Computed values

With r²SCAN+rVV10, we obtain for a free-standing (-111) slab of monoclinic (P21/c) Hf₀.₅Zr₀.₅O₂ with 6 cation layers (Hf and Zr in alternate planes, with 2 H2O taken up on each face, doped with 2 Y for Hf and 1 O vacancy per 44 Å² cell, dopants in the second cation layer at the face with the higher vacuum level before doping) (remark: this method missed its lab check) a segregation energy of Y dopants from mid-film sites (negative if energetically favourable) of -0.193 eV per Y.